Computed values

Crystal & Space group & Theory & Result \\
\hline
LiSr2BiS4 & Imma & DFT (r2SCAN) & m*$_{h}$,a 0.64 mₑ; effective hole mass along the crystallographic c axis 2.1 mₑ; hole effective mass along the b axis 3.1 mₑ \\
F$_{6}$FeSr & P$\bar{1}$ & r²SCAN+U & hole mass 10° off [011] 1.2 mₑ; hole mass 23° off [1$\bar{1}$1] 4.0 mₑ \\
Bi$_{2}$MnSe$_{4}$ & C2/m & r²SCAN+rVV10 & hole mass 13° off the c-axis 0.49 mₑ; hole effective mass at 13° from the normal to the bc plane 0.68 mₑ; hole effective mass along the b axis 0.90 mₑ \\
BaF$_{6}$Ti & R$\bar{3}$m & DFT (r2SCAN) & ab-plane hole mass 2.5 mₑ; effective hole mass along the crystallographic c axis 10 mₑ \\
LiNaS$_{3}$U & P2$_{1}$/m & DFT (r2SCAN) & hole effective mass along the b axis 1.3 mₑ \\
Ba2Ca2Bi3 & C2/m & r²SCAN+rVV10 & hole effective mass along the b axis 0.35 mₑ; m*$_{h}$,a 1.9 mₑ \\
Ca$_{9}$Co$_{4}$O$_{24}$Y$_{3}$ & P1 & r²SCAN+U & hole mass 9° off [1$\bar{1}$0] 5.3 mₑ; hole mass 15° off [111] 11 mₑ; hole mass 24° off [11$\bar{1}$] 19 mₑ \\
C$_{9}$H$_{12}$CuN$_{4}$O$_{4}$ & P$\bar{1}$ & r²SCAN+rVV10 & hole mass 8° off [01$\bar{1}$] 26 mₑ \\
AuPaTe$_{3}$Tl & P2$_{1}$/m & r²SCAN+rVV10 & [101] hole mass 13 mₑ \\
C$_{14}$H$_{13}$N$_{5}$O$_{5}$ & P$\bar{1}$ & r²SCAN+rVV10 & hole effective mass m$_{h}$* at 15° from the (001) normal 1.1 mₑ; hole effective mass at 8° from the normal to the ac plane 12 mₑ; m* of holes at 14° from the a-axis 32 mₑ \\
NiAu$_{2}$(NH$_{3}$)$_{2}$(CN)$_{4}$ & C2/c & r²SCAN+rVV10 & effective hole mass along the crystallographic c axis 0.15 mₑ; m$_{h}$* (⊥ bc plane) 11 mₑ; hole effective mass along the b axis 27 mₑ \\
Ba$_{3}$FeS$_{6}$U & R$\bar{3}$c & r²SCAN+rVV10 & ab-plane hole mass 15 mₑ; effective hole mass along the crystallographic c axis 5.4 mₑ \\